DFT results

TaMo₂Te₂Se₄ (P3m1) by r²SCAN+rVV10 → net magnetic moment μ 0.1 Bohr magnetons per atom
MgV2O2F8 (C2/m) by r²SCAN+rVV10 → in-plane conduction-band effective mass 12 mₑ, electron DOS effective mass 26 mₑ, effective density of states at the conduction band edge at 300 K 3.3e+21 per cm³, energy offset of the second conduction band from the first 0.00 eV, effective mass (holes) 14 mₑ, intralayer hole effective mass 19 mₑ
Sc₄Co₂In₅ (P2/m) by r2SCAN → C46 1.9 GPa
SrY₄Rh₅ (P4/mmm) by r2SCAN → reflectance at a wavelength of 450 nm 35 %, reflectance at a wavelength of 550 nm 44 %, reflectance at a wavelength of 633 nm 53 %, reflectance at a wavelength of 650 nm 54 %
Ru₄Rh₂Pt₃ (C2/m) by r2SCAN → nearest-neighbour Ru–Ru distance 2.58 Å, minimum Ru–Rh interatomic distance 2.61 Å, nearest-neighbour Pt–Pt distance 2.71 Å
Mg₅Au₂Zn (Pbam) by r2SCAN → plasma frequency 6.18 eV, RMS Fermi velocity 9.48 ×10⁵ m/s, bulk resistivity × electron mean free path 12.9 ×10⁻¹⁶ Ω m², plasma frequency along the direction where it is lowest 5.93 eV, maximum Drude plasma frequency 6.58 eV, ρλ product along the best axis 11.6 ×10⁻¹⁶ Ω m²
NaTlCaCl₆ (P3̄1c) by HSE06 → computed smallest direct gap 3.66 eV, bandgap calculated with spin–orbit coupling (SOC) 3.67 eV, computed lowest direct energy gap with spin–orbit effects 3.67 eV
RbTl2TiCl6 (P-1) by r²SCAN+U+rVV10 shifted to the HSE06 gap → refractive index extrapolated to infinite wavelength 1.85, electronic contribution to the dielectric constant 3.44, refractive index n (λ = 589 nm) 1.90, long-wavelength birefringence 0.024, double refraction for 589 nm light 0.029, photon energy at which the direct absorption coefficient reaches 1 μm⁻¹ 4.19 eV
VNiB (Cmcm) by r2SCAN → C11 378 GPa, C12 163 GPa, C13 226 GPa, C22 478 GPa, C23 140 GPa, C33 444 GPa
Sr6In5Ga (Cmmm) by r2SCAN → formation energy -0.5 eV per atom
CoNi2Pt6 (Fmmm) by r2SCAN → local magnetic moment on Co 2.28 Bohr magnetons, local magnetic moment on Ni 1.06 Bohr magnetons
Tm₅Co₄Si₁₄ (P2₁/c) by r2SCAN → ρλ along the worst axis 126 ×10⁻¹⁶ Ω m², degree of spin polarization of the current 21 %